First-principles data

* Li2PbGeS4 in P-421m: r2SCAN volume 22.3 Å³ per atom